Computed values

r2SCAN gives Cr on Nb's site at the top of the slip by 1/2[1-11] on (110) in Nb [Im-3m] a magnetic moment of the chromium atom on the lattice site closest to the fault of 2.69 Bohr magnetons and a magnetic moment of Cr far from the fault of 2.74 Bohr magnetons.

RPBE on r2SCAN geometries gives vacancy-assisted Cr migration in Ti3SiC2 [P6_3/mmc] (on the Si sublattice, in a pair with one Si vacancy) a μ(Cr) in the lowest-energy state of 2.48 Bohr magnetons.